First-principles data

Fe2CoNi in Cmcm, No. 63, (001) surface plane, thickness t = 4.1 Å / PET-OMat-S (machine-learned potential) / surface energy: 2.0 J m⁻²
HfZrN in Cmmm, No. 65, (100) surface plane, thickness t = 11.2 Å / SevenNet-0 (machine-learned potential) / surface energy: 1.6 J m⁻²
Sr2MgH6 in P-3m1, No. 164, (10-10) surface plane, thickness t = 14.1 Å / DFT (PBEsol) / surface energy: 0.7 J m⁻²
W3Re in R-3m, No. 166, (0001) surface plane, thickness t = 4.5 Å / DFT (PBEsol) / surface energy: 3.8 J m⁻²
FeSi-type RuSi, (001) surface plane, thickness t = 7.0 Å / MACE-MPA-0 (machine-learned potential) / surface energy: 2.1 J m⁻²
AgCuS in Pnma, No. 62, (010) surface plane, thickness t = 7.9 Å / PET-OMAD-S (machine-learned potential) / surface energy: 0.3 J m⁻²
Mn in Fm-3m, No. 225, (110) surface plane, thickness t = 13.5 Å / r2SCAN meta-GGA (remark: doubtful) / surface energy: 3.3 J m⁻²
IrPt in Pmmn, (010) surface, 11.6 Å film / MACE-MPA-0 (machine-learned potential) / surface energy: 2.4 J m⁻²
W4Mo3 in I4/mmm, No. 139, (110) surface plane, thickness t = 6.7 Å / PET-OMAD-S (machine-learned potential) / surface energy: 3.4 J m⁻²
γ-TiAl in P4/mmm, (110) surface, 4.0 Å film / EAM (force field) / surface energy: 1.3 J m⁻²
WSBr in F-43m, No. 216, (001) surface plane, thickness t = 10.1 Å / PET-OMat-S (machine-learned potential) / surface energy: 0.2 J m⁻²
WMn in Cmm2, No. 35, (010) surface plane, thickness t = 6.4 Å / DFT (PBEsol) / surface energy: 3.2 J m⁻²